Calculated properties

We ran DFT (r2SCAN) on Mn2Rh5GeB2 (P4/mbm, No. 127) and found that its number of electrons in occupied 4p states per Ge atom is 2.8, its germanium 4p band centre (filled states only, Fermi level at zero) is -4.78 eV, its number of electrons in occupied 2p states per B atom is 2.4 and its boron 2p band centre (filled states only, Fermi level at zero) is -5.03 eV.
We ran r2SCAN+rVV10 on Y5BTe2 (Pbam, No. 55) and found that its number of electrons in occupied 4d states per Y atom is 2.1, its yttrium 4d band centre (filled states only, Fermi level at zero) is -1.83 eV, its number of electrons in occupied 2p states per B atom is 2.6, its boron 2p band centre (filled states only, Fermi level at zero) is -1.38 eV, its number of electrons in occupied 5s states per Te atom is 1.6 and its tellurium 5s band centre (filled states only, Fermi level at zero) is -12.59 eV.
When orthorhombic perovskite PbRuO3 (Pnma, No. 62) is calculated with DFT (r2SCAN), the number of electrons in occupied 2p states per O atom is 4.9 and the oxygen 2p band centre (filled states only, Fermi level at zero) is -4.49 eV.
We ran DFT (r2SCAN) on MoCo2Ru (Pmm2) and found that its number of electrons in occupied 4d states per Mo atom is 5.3, its molybdenum 4d band centre (filled states only, Fermi level at zero) is -3.03 eV, its number of electrons in occupied 3d states per Co atom is 7.7, its cobalt 3d band centre (filled states only, Fermi level at zero) is -2.64 eV, its number of electrons in occupied 4d states per Ru atom is 7.3 and its ruthenium 4d band centre (filled states only, Fermi level at zero) is -3.21 eV.
We ran r2SCAN+rVV10 on FrCmTe2 (R-3m, No. 166) and found that its Cm 6d orbital occupancy per atom is 1.9, its Cm 5f orbital occupancy per atom is 7.1, its occupied Cm 5f band center relative to the VBM is -3.10 eV, its number of electrons in occupied 5s states per Te atom is 1.7, its DOS-weighted average of E − E_VBM over occupied Te 5s states is -10.06 eV and its number of electrons in occupied 5p states per Te atom is 4.7.
When GaHf6N3 (P21/m) is calculated with DFT (r2SCAN), the number of electrons in occupied 2p states per N atom is 4.1 and the nitrogen 2p band centre (filled states only, Fermi level at zero) is -5.40 eV.
When HgZrI4 (C2/c, No. 15) is calculated with r2SCAN+rVV10, the number of electrons in occupied 5d states per Hg atom is 10, the DOS-weighted average of E − E_VBM over occupied Hg 5d states is -4.49 eV, the number of electrons in occupied 4d states per Zr atom is 2.7, the number of electrons in occupied 5p states per I atom is 5.2 and the DOS-weighted average of E − E_VBM over occupied I 5p states is -2.22 eV.
When ScPd9In2 (P4/mmm) is calculated with DFT (r2SCAN), the number of electrons in occupied 5p states per In atom is 1.9 and the indium 5p band centre (filled states only, Fermi level at zero) is -3.63 eV.
When CaSbF5 (Cc, No. 9) is calculated with DFT (r2SCAN), the number of electrons in occupied 5s states per Sb atom is 1.7, the DOS-weighted average of E − E_VBM over occupied Sb 5s states is -4.95 eV, the number of electrons in occupied 5p states per Sb atom is 1.1, the DOS-weighted average of E − E_VBM over occupied Sb 5p states is -3.96 eV, the number of electrons in occupied 2p states per F atom is 5.7 and the DOS-weighted average of E − E_VBM over occupied F 2p states is -3.33 eV.
When KCdICl2 (Cmcm) is calculated with r2SCAN+rVV10, the number of electrons in occupied 3p states per K atom is 6.0, the DOS-weighted average of E − E_VBM over occupied K 3p states is -11.54 eV, the number of electrons in occupied 4d states per Cd atom is 10, the DOS-weighted average of E − E_VBM over occupied Cd 4d states is -7.23 eV, the number of electrons in occupied 5p states per I atom is 5.6 and the DOS-weighted average of E − E_VBM over occupied I 5p states is -0.83 eV.
When ZrMnPt6 (P4/mmm, No. 123) is calculated with DFT (r2SCAN), the number of electrons in occupied 4d states per Zr atom is 2.9, the zirconium 4d band centre (filled states only, Fermi level at zero) is -3.67 eV, the number of electrons in occupied 3d states per Mn atom is 5.4, the manganese 3d band centre (filled states only, Fermi level at zero) is -2.90 eV, the number of electrons in occupied 5d states per Pt atom is 9.0 and the platinum 5d band centre (filled states only, Fermi level at zero) is -3.47 eV.
When C14H16N2S4 (C2/c, No. 15) is calculated with r2SCAN+rVV10, the number of electrons in occupied 2p states per C atom is 2.9, the DOS-weighted average of E − E_VBM over occupied C 2p states is -5.20 eV, the number of electrons in occupied 1s states per H atom is 0.7, the DOS-weighted average of E − E_VBM over occupied H 1s states is -5.79 eV, the number of electrons in occupied 2p states per N atom is 3.6 and the DOS-weighted average of E − E_VBM over occupied N 2p states is -3.30 eV.
When Tl4Pu3ZrS8 (R-3m, No. 166) is calculated with r2SCAN+rVV10, the number of electrons in occupied 4d states per Zr atom is 2.6, the number of electrons in occupied 3p states per S atom is 4.5 and the sulfur 3p band centre (filled states only, Fermi level at zero) is -3.95 eV.
When Cu3Zn2Al (Cmmm, No. 65) is calculated with DFT (r2SCAN), the number of electrons in occupied 3d states per Cu atom is 9.8, the copper 3d band centre (filled states only, Fermi level at zero) is -3.78 eV, the number of electrons in occupied 3d states per Zn atom is 10, the zinc 3d band centre (filled states only, Fermi level at zero) is -7.91 eV, the number of electrons in occupied 3p states per Al atom is 3.0 and the aluminum 3p band centre (filled states only, Fermi level at zero) is -4.31 eV.
When Fe4Ta2O9 (Cc, No. 9) is calculated with r2SCAN+U, the number of electrons in occupied 3d states per Fe atom is 6.2, the DOS-weighted average of E − E_VBM over occupied Fe 3d states is -3.57 eV, the number of electrons in occupied 5d states per Ta atom is 2.4, the DOS-weighted average of E − E_VBM over occupied Ta 5d states is -5.63 eV, the number of electrons in occupied 2p states per O atom is 5.1 and the DOS-weighted average of E − E_VBM over occupied O 2p states is -4.44 eV.
When SrMgPt (Pnma, No. 62) is calculated with DFT (r2SCAN), the number of electrons in occupied 5d states per Pt atom is 9.6 and the platinum 5d band centre (filled states only, Fermi level at zero) is -2.99 eV.
When La4Sb2PSe (P2/m, No. 10) is calculated with r2SCAN+rVV10, the number of electrons in occupied 5d states per La atom is 2.0, the number of electrons in occupied 4f states per La atom is 0.2, the lanthanum 4f band centre (filled states only, Fermi level at zero) is -1.98 eV, the number of electrons in occupied 5s states per Sb atom is 1.5, the antimony 5s band centre (filled states only, Fermi level at zero) is -8.96 eV and the number of electrons in occupied 5p states per Sb atom is 3.7.
When CoPtCuGa (F-43m, No. 216) is calculated with DFT (r2SCAN), the number of electrons in occupied 3d states per Co atom is 7.8, the cobalt 3d band centre (filled states only, Fermi level at zero) is -2.30 eV, the number of electrons in occupied 5d states per Pt atom is 9.1, the platinum 5d band centre (filled states only, Fermi level at zero) is -3.98 eV, the number of electrons in occupied 3d states per Cu atom is 9.7 and the copper 3d band centre (filled states only, Fermi level at zero) is -2.95 eV.
We ran DFT (r2SCAN) on pyrochlore Eu2Pt2O7 and found that its number of electrons in occupied 5d states per Eu atom is 1.1, its europium 5d band centre (filled states only, Fermi level at zero) is -3.95 eV, its number of electrons in occupied 4f states per Eu atom is 6.2, its europium 4f band centre (filled states only, Fermi level at zero) is -1.47 eV, its number of electrons in occupied 5d states per Pt atom is 7.6 and its platinum 5d band centre (filled states only, Fermi level at zero) is -3.76 eV.
We ran DFT (r2SCAN) on Ag3Bi4O12 (Im-3, No. 204) and found that its number of electrons in occupied 4d states per Ag atom is 9.2, its silver 4d band centre (filled states only, Fermi level at zero) is -4.41 eV, its number of electrons in occupied 6s states per Bi atom is 1.4, its bismuth 6s band centre (filled states only, Fermi level at zero) is -8.83 eV, its number of electrons in occupied 6p states per Bi atom is 1.2 and its bismuth 6p band centre (filled states only, Fermi level at zero) is -4.68 eV.
We ran DFT (r2SCAN) on YIr12B6 (R-3m, No. 166) and found that its number of electrons in occupied 4d states per Y atom is 1.8, its yttrium 4d band centre (filled states only, Fermi level at zero) is -2.95 eV, its number of electrons in occupied 5d states per Ir atom is 7.8, its iridium 5d band centre (filled states only, Fermi level at zero) is -3.89 eV, its number of electrons in occupied 2p states per B atom is 2.6 and its boron 2p band centre (filled states only, Fermi level at zero) is -5.49 eV.
When K2BaUSe4 (P2/m) is calculated with r2SCAN+rVV10, the number of electrons in occupied 3p states per K atom is 6.0, the DOS-weighted average of E − E_VBM over occupied K 3p states is -14.03 eV, the number of electrons in occupied 5p states per Ba atom is 6.0, the DOS-weighted average of E − E_VBM over occupied Ba 5p states is -12.74 eV, the number of electrons in occupied 6d states per U atom is 2.3 and the number of electrons in occupied 5f states per U atom is 2.9.
When LiCeBr5 (C2/c, No. 15) is calculated with r2SCAN+rVV10, the number of electrons in occupied 5d states per Ce atom is 2.0, the number of electrons in occupied 4f states per Ce atom is 1.0, the DOS-weighted average of E − E_VBM over occupied Ce 4f states is -0.73 eV, the number of electrons in occupied 4p states per Br atom is 5.3 and the DOS-weighted average of E − E_VBM over occupied Br 4p states is -1.18 eV.
When Na2Co(H2P2O7)2·4H2O (P2_1/m, No. 11) is calculated with r2SCAN+U+rVV10, the number of electrons in occupied 3d states per Co atom is 7.2, the DOS-weighted average of E − E_VBM over occupied Co 3d states is -1.93 eV, the number of electrons in occupied 1s states per H atom is 0.4, the DOS-weighted average of E − E_VBM over occupied H 1s states is -7.59 eV, the number of electrons in occupied 3p states per P atom is 1.1 and the DOS-weighted average of E − E_VBM over occupied P 3p states is -6.25 eV.